Computed values

## B4 Fe2 Mo1 [Immm], +1% (001) biaxial strain
r2SCAN results
longest distance from Mo to its first shell of neighbours: 2.442 Å
strain normal to the (001) plane: -0.449 %

## MoWCo4Ni2 [Cmmm], +1.2% biaxial strain in the (010) plane
r2SCAN results
longest distance from Mo to its first shell of neighbours: 2.582 Å
strain normal to the (010) plane: -1.382 %

## Mo2 Nb1 Si2 V3 [Pmm2], uniaxial strain ∥ [010]: +1.5%
r2SCAN results
longest distance from Mo to its first shell of neighbours: 2.948 Å
mean transverse strain: -0.339 %

## Al6 Mo1 Ru2 [Fmmm]
r2SCAN results
longest distance from Mo to its first shell of neighbours: 3.192 Å

## Ge2 Mo1 Si4 Ta2 [C2], external pressure of 9 GPa
r2SCAN results
longest distance from Mo to its first shell of neighbours: 2.808 Å
change in volume: -4.264 %

## ordered W₀.₇₅Mo₀.₂₅O₃ [Pmm2], +0.5% (010) biaxial strain
r2SCAN results
longest distance from Mo to its first shell of neighbours: 1.896 Å
strain normal to the (010) plane: -0.397 %

## Hf1 Mo1 Se8 Sn2 [C2/m], -1.5% (010) biaxial strain
r2SCAN+rVV10 results
longest distance from Mo to its first shell of neighbours: 2.599 Å
strain normal to the (010) plane: 0.752 %

## Co2 Fe9 Mo3 [Amm2], external pressure of 15 GPa
r2SCAN results
remark: doubtful
longest distance from Mo to its first shell of neighbours: 2.865 Å
change in volume: -6.196 %

## beta-MgMoO4 [C2/m], +3% uniaxial strain along [100]
HSE06 results
longest distance from Mo to its first shell of neighbours: 1.844 Å
mean transverse strain: -0.890 %

## Cu1 Mo14 Nb1 [Cmmm], external pressure of 6 GPa
r2SCAN results
longest distance from Mo to its first shell of neighbours: 3.176 Å
change in volume: -2.199 %

## Co4 Mo1 Rh1 Ru1 Ta1 [Amm2], uniaxial strain ∥ [100]: +3%
r2SCAN results
longest distance from Mo to its first shell of neighbours: 2.668 Å
mean transverse strain: -0.687 %

## Mo1 O6 Sr3 [C2/m], uniaxial strain ∥ [010]: -1.5%
HSE06 results
longest distance from Mo to its first shell of neighbours: 1.920 Å
mean transverse strain: 0.419 %

## Au5 Mo1 [P2/m], -1.6% (001) biaxial strain
PBEsol results
longest distance from Mo to its first shell of neighbours: 2.891 Å
strain normal to the (001) plane: 2.588 %

## Co5 Mo2 Rh1 [Amm2]
PBEsol results
longest distance from Mo to its first shell of neighbours: 2.646 Å

## Mo2 S3 [P2₁/m], +2.25% (001) biaxial strain
r2SCAN results
longest distance from Mo to its first shell of neighbours: 2.881 Å
strain normal to the (001) plane: -1.653 %

## Co3 Mo4 Ni1 Rh8 [Cm], +2% (010) biaxial strain
PBEsol results
longest distance from Mo to its first shell of neighbours: 2.817 Å
strain normal to the (010) plane: -1.426 %

## Mo2ReS4Se2 [Cm], at 2 GPa
r2SCAN+D3(BJ) results
longest distance from Mo to its first shell of neighbours: 2.522 Å
change in volume: -4.264 %

## MoOs3 [Pmmn], -0.75% biaxial strain in the (100) plane
r2SCAN results
longest distance from Mo to its first shell of neighbours: 2.749 Å
strain normal to the (100) plane: 0.440 %

## As2 Mo1 [C2/m], +1% (010) biaxial strain
r2SCAN results
longest distance from Mo to its first shell of neighbours: 3.305 Å
strain normal to the (010) plane: -0.643 %

## Ag1 Mo1 Pd4 [Pmmm], -1.2% (010) biaxial strain
r2SCAN results
longest distance from Mo to its first shell of neighbours: 2.780 Å
strain normal to the (010) plane: 1.421 %

## Mo4 Nb1 W2 [C2/m], uniaxial strain ∥ [001]: +0.8%
r2SCAN results
longest distance from Mo to its first shell of neighbours: 2.796 Å
mean transverse strain: -0.251 %

## MoPt2 [Immm], at 12 GPa
r2SCAN results
longest distance from Mo to its first shell of neighbours: 2.759 Å
change in volume: -3.652 %

## Mo3 S1 Se5 [Cm], -0.75% (001) biaxial strain
r2SCAN+D3(BJ) results
longest distance from Mo to its first shell of neighbours: 2.535 Å
strain normal to the (001) plane: 0.228 %

## B19 MoRh, uniaxial strain ∥ [100]: +1.2%
r2SCAN results
longest distance from Mo to its first shell of neighbours: 2.774 Å
mean transverse strain: -0.311 %